[PET-OMat-S (machine-learned potential)] NbCu₂ intermetallic (Immm) (remark: doubtful: it relaxed to a cell whose proportions differ from the given one's by over 8%): volume = 14.0 Å³/atom